Calculated properties

- aqueous cleavage of the Si-O bond of Si(OH)2-O in the ring Si(OH)2O(Si(OH)2O) (a cluster model of strained SiO2) by HF2⁻, 3 further explicit waters, etchant at 1 mol/L, associative path: PBE0-D3(BJ)/SMD//B3LYP-D4 (remark: this method missed its lab check) Gibbs free energy barrier at 25 °C (largest rise from the reactants or any preceding minimum) 26.6 kJ/mol, log10 of the per-bond transition state theory rate in s⁻¹ at 25 °C in 1 M etchant 8.1